Calculated properties

Task: estimate the GGA-PBE result for hexagonal YFe5 in P6/mmm.
Answer: E_form -0.05 eV per atom

Task: estimate the r²SCAN result for orthorhombic Sc2CoSn6 in Cmmm.
Answer: net magnetization 0.00 μB per atom

Task: estimate the r²SCAN result for tetragonal Gd2PdN2 in I4/mmm.
Answer: ΔE for Gd(s) release 3.63 eV per atom

Task: estimate the r²SCAN result for tetragonal La2Ti3O9 in P4/mmm.
Answer: average volume per atom 12.6 Å^3/atom

Experiment gives LiAlO2 (γ, P41212) a formation enthalpy of -1188.7 kJ/mol (298.15 K, solution calorimetry).
Task: estimate the r²SCAN result for beta-lithium aluminum oxide.
Answer: E_form -2.96 eV per atom

Task: estimate the r²SCAN result for monoclinic NaFe2O2N in Cc.
Answer: density 3.93 g/cm3, energy relative to competing phases 54 meV atom⁻¹ and cohesive energy per atom 4.67 eV per atom

In experiments on BaCO3 (Pnma), the density is 4.3 g/cm³ (288 K).
Task: estimate the r2SCAN0 result for rhombohedral barium carbonate in R3m.
Answer: calculated smallest direct gap 7.71 eV, density 4.41 g/cm3 and energy relative to competing phases 22 meV atom⁻¹

Q: What does HSE give for orthorhombic Rb2NiS2 in Immm?
A: The calculated band gap E_g is 2.62 eV.